Calculated properties

formula, symmetry, functional, remark, Al3PAs2–Al3SbAs2 mixing energy (Imm2 endmembers as reference) [meV/atom]
Al12Sb3PAs8, #8, DFT (LDA), doubtful: it includes the strain energy of another functional's geometry, 5.763